DFT results

Within r2SCAN+SOC, the Geᵢ (q = 0) defect in tetragonal Pt₃IrSr₂Ge₄ (P-4m2) (periodic cell with 30 atoms) is found to have a density of states within about 0.4 eV of the Fermi level of 0.399 states/eV per atom.
Within DFT (r2SCAN), Bi substituting for Sn (site 4 of 5) in Sn7Ge2Si7 (P2) (1 in 14) is found to have a density of states within about 0.4 eV of the Fermi level of 0.176 states/eV per atom.
Nb6FeSn2 (P31m) was studied in HSEsol, where its density of states within about 0.4 eV of the Fermi level equals 0.538 states/eV per atom.
Within hybrid DFT (HSE06), Sc3Zr3MnSb2 (P-62m) is found to have a density of states within about 0.4 eV of the Fermi level of 0.581 states/eV per atom, a spin polarisation near the Fermi level of 57.82 %, a shear modulus (Hill average) of 46.24 GPa, a Young's modulus (Hill average) of 116.9 GPa, an elastic constant C11 of 152.4 GPa and an elastic constant C12 of 74.31 GPa.
Within revTPSS, the Se_S defect (3-fold site) in rhombohedral Cr₆LaS₈ (R-3) (site fraction 1/16) is found to have a density of states within about 0.4 eV of the Fermi level of 0.429 states/eV per atom.
triclinic Au₂Ca₅ (P-1) was studied in DFT-PBEsol, where its density of states within about 0.4 eV of the Fermi level equals 0.834 states/eV per atom.
The Si_Al defect in tetragonal AlCuPt₂ (P4/mmm) (site fraction 1/8) was studied in HISS, where its density of states within about 0.4 eV of the Fermi level equals 0.171 states/eV per atom.
The Ga_Si defect in monoclinic Ge₃SiC₄ (Pm) (site fraction 1/4) was studied in DFT (r2SCAN), where its density of states within about 0.4 eV of the Fermi level equals 0.234 states/eV per atom.